Zr₂Cd₃CaNa₄O₁₀ (P-1), gap: HSE06, wavelength: 589, thickness: 500 / DFT-r2SCAN / computed Kane energy parameter of the lowest vertical band-to-band transition 0.00 eV
Nb₉O₂₅As (I-4), gap: HSE06, wavelength: 589, thickness: 500 / DFT-r2SCAN / computed Kane energy parameter of the lowest vertical band-to-band transition 0.00 eV
manganese orthosilicate (Mn₂SiO₄) (Fddd), gap: HSE06, wavelength: 589, thickness: 500 / DFT-r2SCAN / computed Kane energy parameter of the lowest vertical band-to-band transition 0.00 eV
AuCs₂I (Fm-3m), gap: G0W0, wavelength: 589, thickness: 500 / DFT-r2SCAN / computed Kane energy parameter of the lowest vertical band-to-band transition 3.88 eV
fergusonite yttrium niobate, gap: HSE06, wavelength: 589, thickness: 500 / DFT-r2SCAN / computed Kane energy parameter of the lowest vertical band-to-band transition 0.63 eV
magnesium tetraborate (MgB₄O₇) (P6₁22), gap: HSE06, wavelength: 150, thickness: 500 / r²SCAN+rVV10 / computed Kane energy parameter of the lowest vertical band-to-band transition 0.00 eV
CsK₄GeO₃N₂H₃ (P1), gap: HSE06, wavelength: 589, thickness: 500 / DFT-r2SCAN / computed Kane energy parameter of the lowest vertical band-to-band transition 0.43 eV
Mg2HfSe4 (Cmmm), gap: HSE06, wavelength: 589, thickness: 500 / r²SCAN+rVV10 / computed Kane energy parameter of the lowest vertical band-to-band transition 1.29 eV
potassium stannate (K₂SnO₃) (Pnma), gap: HSE06, wavelength: 589, thickness: 500 / DFT-r2SCAN / computed Kane energy parameter of the lowest vertical band-to-band transition 0.64 eV